Simulation summary

DFT-r2SCAN predicts that tungsten on the gallium site with added fluorine near the interface of a-HfO2 on a-InGaZnO4 (1.4 Å into the amorphous InGaZnO4 from interface 1) (remark: one site in one model; includes a wider rearrangement of the stack; not checked against measurements) has a binding energy with respect to atomic F (positive = exothermic binding) at E_F = E_V of amorphous InGaZnO4 of 1.83 eV, an E_bind of F (isolated-atom reference, positive = stable against loss of the atom), E_F at mid-gap of amorphous InGaZnO4 of 2.59 eV and a detachment energy of fluorine as a free atom when the Fermi level lies at the conduction band edge of amorphous InGaZnO4 of 3.34 eV.
HSE06 on r2SCAN geometries predicts that an In atom (bonded to 4 O and 1 H; to 5 O without the defect; 1.96 Å from the defect) at an O vacancy holding one H (charge +1; as H on metal; the missing O was bonded to 2 In and 2 Zn; nearest metals Zn at 1.9 Å, In at 2.3 Å, Zn at 2.6 Å, In at 2.7 Å and Zn at 3.1 Å) in amorphous indium zinc oxide with an atomic In:Zn ratio of 1:2 (remark: such values missed their lab check, which had only other elements; a learned potential made the glass; the sign means little, as η is near 1) has a ¹¹⁵In nuclear quadrupole coupling constant (C_Q) of 286 MHz.
DFT-r2SCAN predicts that mercury at the titanium position (Hg(Ti)) in rutile titanium(IV) oxide (P4_2/mnm) (net spin 1 μB at charge +1 and 0 μB at charge 0) (remark: one charge is never the lowest (negative U); depends on the cell's size; such barriers missed their lab check, and real ones can be far lower) has a classical electron capture barrier at charge +1 from the configuration coordinate diagram of 0.40 eV.
DFT-r2SCAN predicts that cleavage along a (111) plane decorated with C interstitials in elemental rhodium (Fm-3m) (4.0 C per nm² or 1 per 4 primitive cells of the plane, neutral cell, cut between atomic planes 2.19 Å apart, with C in the crystal before cleaving) (remark: r2SCAN probably overstates the clean faces' magnetism) has a Bader charge on C of -0.56 e, a nearest C–Rh separation of 2 Å and an expansion perpendicular to the sheet of 0.23 Å.
RPBE//rev-vdW-DF2 predicts that the reaction Hf(CH3)2Cp2* → Hf(CH3)2(Cp)* + (Cp)* on Si-terminated HfSi(210) (axes b < c < a) (remark: this method puts whole depositions too far uphill) has a ΔE_r (each adsorbed species calculated separately) of -0.48 eV.
ωB97M-V//r2SCAN+rVV10 with a CCSD(T) cluster correction gives the reaction O-AlMeCl* + OH → O-AlCl(OH)* + Me (ligand's substitution by a radical; following O-H* + AlMe2Cl → O-AlMeCl* + CH4; the grafted Al is bonded to one O and one OH of the surface) on hydroxylated α-cristobalite SiO2(101) with 4.9 single silanols per nm² (1.63 nm² cell) (remark: not checked against measurements) a reaction energy with both reactants and products at infinite separation of -1.97 eV, a ΔE_rxn from the separated reactants to the adsorbed products, prior to desorption of -2.08 eV and an energy of desorption of the gaseous product of 0.12 eV.
rev-vdW-DF2 gives the band of the antisymmetric C-H stretch of CH3 bonded to N (mixed with the C-H stretch of CH3 bonded to N; the lower in wavenumber of 2 such; 2 modes per cell) at the reacting site after the step HfCp(NMe2)3 → Hf(C5H5)(NMe2)2* + NMe2* on bare Si(100), with buckled dimers (p(2×2)) (1.2 nm² cell) (remark: the product may have lower forms) an intensity-weighted mean harmonic frequency of 2904 cm-1.
ωB97X-D3(BJ) gives the reactant-side complex (gas-phase ligand exchange, SiH2I2 + Al(CH3)2Cl → SiHClI2 + AlH(CH3)2) (singlet) a r_Al–H (bond formed during the reaction) of 3.53 Å and a Mayer bond order of the new Al–H bond made by the reaction of 0.00.
r2SCAN+rVV10 gives a shorted VN/KNbO3/VN ferroelectric capacitor (tetragonal P4mm film, all layers (001)-oriented) (17 cation planes thick, ending in KO, rock-salt VN strained to fit the film, started as one domain, polarity named as it started, planes counted from the interface that the polarization points away from) (remark: not checked against measurements; the film split into two opposed domains, so its polarization and field are only means) a local density of states at the Fermi energy in cation plane 1 of 0.034 per eV per cation, a local density of states at the Fermi energy in cation plane 2 of 0.35 per eV per cation, a local density of states at the Fermi energy in cation plane 3 of 0.0048 per eV per cation, a local density of states at the Fermi energy in cation plane 4 of 0.52 per eV per cation, a local density of states at the Fermi energy in cation plane 5 of 0.0069 per eV per cation and a local density of states at the Fermi energy in cation plane 6 of 0.57 per eV per cation.
r2SCAN+rVV10 gives polar Pca2₁ ZrO2 with cation-site Y and anion-site Cl fractions of 6.25% and 3.12% respectively (stress-free, one quasi-random Zr30Y2O62Cl2 cell, single domain, axis 1 the long one and 3 along the polarization as counted from fluorite) (remark: not checked against measurements) an elastic tensor component C11 of 353 GPa, an elastic tensor component C22 of 349 GPa, an elastic tensor component C33 of 335 GPa, an elastic tensor component C23 of 112 GPa, an elastic tensor component C13 of 98 GPa and an elastic tensor component C12 of 138 GPa.
PBEsol on r2SCAN geometries predicts that vanadium at the aluminum position in Al3Ni2 (P-3m1) (the lowest of the inequivalent sites, rich limits set by the pure elements or spontaneous vacancies, ignoring other compounds) (remark: not checked against measurements) has a defect formation energy of dissolved V, Ni-rich chemical potentials, bulk V reference of 0.65 eV and a defect formation energy of dissolved V, Al-rich chemical potentials, bulk V reference of 1.69 eV.
DFT-r2SCAN predicts that a defect pair of nitrogen at the selenium position and niobium at the tungsten position (N(Se)–Nb(W)) in 2H-tungsten(IV) selenide (2H polytype, at the measured lattice, charge -1, Cs symmetry, local vibrational mode: the 2nd highest of 3) has a mode frequency (harmonic) of 564 cm-1 and a harmonic vibrational frequency with the defect's ¹⁴N replaced by ¹⁵N of 546 cm-1.
DFT-r2SCAN predicts that cubic SrTiO3 (Pm-3m) with Y on 6.25% of the Sr sites (1.0×10²¹ cm⁻³) (periodic array of neutral dopants, at the undoped r2SCAN lattice) (remark: not checked against measurements; forms that distort the whole host were lower) has a mean linear strain ε_lin if the fixed-cell constraint were released of -0.086 %, a linear lattice strain per unit dopant concentration of -0.82 Å³ and a theoretical strain-only band gap change ΔE_g on doping of 0.006 eV.
HSE06 on r2SCAN+rVV10 geometries gives a free-standing (112) slab of tetragonal (P42/nmc) HfO2 with 8 cation layers (indexed on a 3.6 × 3.6 × 5.2 Å cell, with 3 × (O replaced by NH) on each face per 36 Å² cell) (remark: not checked against measurements; the bare film is only metastable; sensitive to the arrangement of H) a shift in bulk-based ionization potential from the bare-slab value (averaged over both surfaces) of -0.79 eV.
r2SCAN-D4//ωB97X-D3(BJ) predicts that the gas-phase dissociative ionization e⁻ + ScCl3(NMe3) → ScCl3⁺ + NMe3 + 2 e⁻ (remark: not checked against measurements) has a thermodynamic energy threshold E_thr at 0 K of 12.46 eV.
PBE0-D3(BJ)//ωB97X-D3(BJ) gives the gas-phase dissociative ionization e⁻ + Mg(EtCp)(OH) → Mg(OH)⁺ + EtCp + 2 e⁻ (remark: not checked against measurements) a thermodynamic energy threshold E_thr at 0 K of 10.85 eV.
DD-PBE0 + transition-state theory with r2SCAN prefactors gives H_i defect in amorphous Sn-Zn oxide, cation ratio Sn:Zn = 1:2 (154-atom sample no. 1) (remark: a learned potential made the glass; the activation energy is too high, to judge by measurements on In-Ga-Zn oxides) an activation energy of diffusion for the defect in the +1 charge state, 100–400 °C of 1.12 eV and a log10 of the diffusion pre-exponential factor D_0 in cm²/s, charge state +1, 100 to 400 °C of -3.3.
harmonic transition-state theory on rev-vdW-DF2 predicts that the reaction BH3* → BH2* + H* on Ru(10-15) precovered with 1.8 acac per nm² (1.69 nm² cell, acac: acetylacetonate) (remark: this method missed its lab check on clean surfaces' barriers; the barrier may be too high, as the path starts above the reactants' lowest state; any barrier to entering the layer is left out) has a log10 of the reactive sticking probability at 300 °C, assuming no blocking by the layer of 0.0.
DFT-HSE06 gives Au on Al's site in α-Al2O3 (R-3c) (net spin 1 μB at charge -1 and 0 μB at charge -2) (remark: such barriers missed their lab check, and real ones can be far lower) a classical electron capture barrier at charge -1 from the configuration coordinate diagram of 0.88 eV, a Marcus barrier for electron capture in charge state -1 of 0.85 eV and a Marcus barrier for hole capture in charge state -2 of 0.93 eV.
DFT-r2SCAN predicts that the Σ51 (551)[1-10] symmetric tilt grain boundary in fcc Cu (pulled along its normal at 0 K with the lateral lattice held, 48-site bicrystal 2.5 Å across at its narrowest with boundaries 12 Å apart, 450 eV cutoff) (remark: not checked against measurements; a rearranged structure's, as its atoms slid first; usually a few % past an instability) has an ideal tensile strength (maximum normal stress) of 19.4 GPa.
HSE06 on r2SCAN geometries predicts that MgZnO2 (Pmc21) with Ga on 6.25% of the Mg sites (1.3×10²¹ cm⁻³) (ordered alloy, periodic array of neutral dopants, at the undoped r2SCAN lattice, no spin-orbit coupling) (remark: not checked against measurements) has an E_F relative to the CB edge of 1.123 eV.
DFT-r2SCAN predicts that a substitutional Bi impurity at the Al site in vanadium aluminum carbide (V2AlC) (P6_3/mmc) has a μ(Bi) of 0 μB, a defect relaxation volume of 8.7 Å³, a nearest Bi–V separation of 2.76 Å and a nearest Bi–Al separation of 3.01 Å.
DFT-HSE06 predicts that phosphorus at the selenium position (P(Se)) in ordered Mg0.25Zn0.75Se (P-43m) (an ordered alloy, with the pure elements as reservoirs) (remark: not checked against measurements) has a formation energy with the Fermi level at midgap of 2.01 eV, a q minimizing the formation energy E_f(q) at E_F = E_g/2 above the VBM of -1 e, a formation energy at the VBM for charge state +1 of 2.18 eV, a formation energy at the VBM for charge state 0 of 2.59 eV and a formation energy at the VBM for charge state -1 of 3.33 eV.
r2SCAN on HSE06 geometries gives a defect pair of scandium at the aluminum position and titanium at the aluminum position (Sc(Al)–Ti(Al)) in wurtzite aluminium nitride (P6_3mc) (charge -1, spin 1, about Cs symmetry, nucleus: Al with 4 N at 1.81 to 1.91 Å, 3.18 Å from the atom with the most spin, mean of 2 alike) (remark: the isotropic part lacks core polarization) a ²⁷Al Fermi contact coupling A_iso of 10.7 MHz and a b(²⁷Al) = (A_∥ − A_iso)/2 of 0.74 MHz.
HSE06 ΔSCF on r2SCAN geometries gives an O atom (neighbours Ga at 1.82 Å (which has 4 O), Ga at 1.85 Å (4 O), In at 2.30 Å (4 O); 3.62 Å from the defect) at an O vacancy (charge 0; the missing O was bonded to 1 In and 3 Ga; nearest metals Ga at 1.4 Å, In at 2.0 Å, Ga at 2.3 Å, Ga at 2.6 Å and Ga at 3.5 Å) in amorphous oxide with a metal composition of In:Ga:Zn = 1:2:1 (remark: not checked against measurements; a learned potential made the glass) an oxygen 1s core-level binding energy minus its mean value in the film without defects of -0.16 eV.
DFT-r2SCAN predicts that an In atom (bonded to 6 O; 2.91 Å from the defect) at interstitial H (charge +1; as a hydroxyl; nearest metals Ga at 2.3 Å, Ga at 2.5 Å, Ga at 2.6 Å, In at 2.8 Å and In at 2.9 Å) in amorphous In-Ga oxide (In:Ga = 1:2) (remark: such values missed their lab check, which had only other elements; a learned potential made the glass) has a ¹¹⁵In nuclear quadrupole coupling constant (C_Q) of 192 MHz and a quadrupolar asymmetry parameter η_Q of 0.83.
collision-limit rate theory on ωB97M-V//ωB97X-D3(BJ) gives the homogeneous gas-phase protolytic reaction between Mo(CH3O)2Cl2 and CH3OH producing Mo(CH3O)3Cl and HCl (remark: this method missed its lab check on rates; no saddle was found, and the real rate may be far lower) an upper bound on log10(k_∞/cm³ molecule⁻¹ s⁻¹) at 100 °C of -13.8, an upper bound on log10(k_∞/cm³ molecule⁻¹ s⁻¹) at 200 °C of -13.1, an upper bound on log10(k_∞/cm³ molecule⁻¹ s⁻¹) at 300 °C of -12.7 and an upper bound on log10(k_∞/cm³ molecule⁻¹ s⁻¹) at 400 °C of -12.4.
ωB97M-V/SMD//B3LYP-D4 predicts that the aqueous cleavage of the Ge-O bond of Ge(OH)3-OSiH3 (a cluster model of SiGe's oxide) by oxalic acid (3 further explicit waters, etchant at 1 mol/L, an alternative to the lowest path found, associative path) (remark: this method missed its lab check) has a maximum Gibbs energy rise from the reactants or any minimum to a later transition state at 25 °C of 50.3 kJ mol⁻¹.
r2SCAN+rVV10 gives a near-interfacial O-DB (backed by 2 Hf, H added) in the amorphous HfO2/1L-MoS2 stack (1.5 Å into the amorphous HfO2 from interface 2) (remark: one site in one model; a lower structure may be missing; not checked against measurements) a hydrogen binding energy (positive when bound, relative to the free atom) for a charge-conserving reaction at q = 0 of 4.94 eV, an energy released on binding a free H atom, Fermi level at the valence band maximum of monolayer MoS2 of 4.94 eV, an E_b (>0 bound, free H atom reference) at midgap E_F in ML MoS2 of 4.29 eV and a binding energy of H relative to the free atom (positive = bound), Fermi energy at the conduction band edge of monolayer MoS2 of 3.43 eV.
LAK on r2SCAN geometries predicts that an O atom (bonded to 1 In and 2 Ga; 3.45 Å from the defect) at interstitial H (charge -1; as a hydroxyl; nearest metals Ga at 2.3 Å, In at 2.6 Å, In at 2.8 Å, In at 2.8 Å and Ga at 3.0 Å) in amorphous oxide with a metal composition of In:Ga:Zn = 3:1:2 (remark: such values missed their lab check; a learned potential made the glass; it may ionize in a larger cell; metals trap two of the electrons, and in HSE06 such forms are almost never as stable as charge +1) has a ¹⁷O quadrupolar coupling constant C_Q of 4.74 MHz.
DFT-r2SCAN predicts that Mo substituting for Al at the Σ3 (111)[1-10] symmetric tilt grain boundary in CsCl-type RuAl (1.62 solute atoms per nm²) (remark: the solute's site lies off the boundary plane) has a nearest-neighbour Mo–Ru spacing (minimum) of 2.52 Å, a nearest-neighbour Mo–Al spacing (minimum) of 3.02 Å, a QTAIM (Bader) atomic charge of the Mo solute of 0.84 e and an expansion normal to the boundary relative to the clean boundary of 0.04 Å.
rev-vdW-DF2 predicts that PH3(ads) on clean Au(111) (coverage 0.86 per nm², intact) (remark: the real surface's reconstruction is left out) has a length of the shortest adsorbate-to-surface P-Au bond of 2.38 Å.